compound  space group  case  theory  shear modulus (Hill average) [GPa]  Young's modulus (Hill average) [GPa]  elastic constant C11 [GPa]  elastic constant C12 [GPa]  elastic constant C44 [GPa]  Poisson's ratio (Hill average)
cubic LiPt3  Pm-3m, #221  same cell size and shape as ErPt3  PBEsol  48.25  119.1  127.3  48.49  55.24  0.234